Crystal & Space group & Case & Method & Remark & Isotropic hyperfine constant a of yttrium-89 [MHz] & Y-89 axial HFCC b (A∥ = a$_{iso}$ + 2b) [MHz] \\
\hline
monoclinic HfO2 & P21/c & In on Hf's site next to Y on Hf's site, charge -1, spin 1/2, about C1 symmetry, nucleus: Y with 7 O at 2.17 to 2.34 Å, part of the defect, 4.3 Å from the atom with the most spin & PBEsol on HSE06 geometries & this charge is never the stable one; the isotropic part lacks core polarization & -1.49 & -0.83 \\
cubic Y$_{2}$O$_{3}$ & - & vacancy on the Y sublattice adjacent to Zr incorporated on the Y sublattice, charge -1, spin 1/2, on the Y site with 6 O at a mean 2.28 Å and the Y site with 6 O at a mean 2.28 Å, about C1 symmetry, nucleus: Y with 6 O at 2.20 to 2.37 Å, 2.28 Å from the atom with the most spin & r2SCAN on HSE06 geometries & this charge is never the stable one; the isotropic part lacks core polarization & 7.76 & -0.18 \\
hafnon (HfSiO$_{4}$) & - & Y incorporated on the Hf sublattice adjacent to P incorporated on the Si sublattice, charge +1, spin 1/2, about Cs symmetry, nucleus: Y with 8 O at 2.19 to 2.48 Å, part of the defect, 2.48 Å from the atom with the most spin & r2SCAN on HSE06 geometries & the isotropic part lacks core polarization & 2.15 & 0.07 \\
alpha-quartz GeO$_{2}$ & - & Y incorporated on the Ge sublattice adjacent to Al incorporated on the Ge sublattice, charge -1, spin 1/2, about C1 symmetry, nucleus: Y with 4 O at 2.07 to 2.22 Å, part of the defect, 2.22 Å from the atom with the most spin & PBEsol on HSE06 geometries & the isotropic part lacks core polarization & 7.16 & -2.27 \\
sapphire (Al$_{2}$O$_{3}$) & - & Zn incorporated on the Al sublattice adjacent to Y incorporated on the Al sublattice, charge +1, spin 1, about C1 symmetry, nucleus: Y with 8 O at 2.07 to 3.03 Å, part of the defect, 3.09 Å from the atom with the most spin & DD-PBE0 on HSE06 geometries & the isotropic part lacks core polarization & -5.38 & -1.39 \\
HfZrO$_{4}$ & #7 & Y incorporated on the Zr sublattice adjacent to Y incorporated on the Zr sublattice, polar orthorhombic phase, Hf and Zr in alternate (001) planes, charge -1, spin 1/2, about C1 symmetry, nucleus: Y with 8 O at 2.15 to 3.05 Å, part of the defect, 2.4 Å from the atom with the most spin & r2SCAN on HSE06 geometries & this charge is never the stable one; the isotropic part lacks core polarization & 1.12 & -0.61 \\